Computed values

Task: estimate the HSE result for a nearest-neighbor Sr_Hf–Nb_Hf pair in monoclinic hafnium oxide (charge -2, spin 1/2, about C1 symmetry, nucleus: Nb with 7 O at 1.93 to 2.32 Å, part of the defect and with the most spin) (remark: transition-metal guests' couplings missed their lab check; much of the isotropic part may be the PAW potential's error; the PAW potential put a test molecule's isotropic part far off; the orbital term is left out, and may be large).
Answer: ⁹³Nb isotropic hyperfine coupling constant -264 MHz

Q: What does r2SCAN on HSE06 geometries give for a nearest-neighbor Sr_Zr–Nb_Zr pair in monoclinic zirconia (charge -2, spin 1/2, about C1 symmetry, nucleus: Nb with 7 O at 1.94 to 2.29 Å, part of the defect and with the most spin) (remark: transition-metal guests' couplings missed their lab check; much of the isotropic part may be the PAW potential's error; the PAW potential put a test molecule's isotropic part far off; the orbital term is left out, and may be large; in a test radical the isotropic part was over 25% off the all-electron value)?
A: The ⁹³Nb isotropic hyperfine coupling constant is -270 MHz.